Calculated properties

* (11-20)-oriented Fr1 Lu1 Se2 surface (space group R-3m), 6.2 Å thin film: r2SCAN+rVV10 electron affinity 2.21 eV
* (11-20)-oriented Cd3 Mg1 S3 Se1 surface (space group P3m1), 8.3 Å thin film: DFT-PBEsol electron affinity 4.11 eV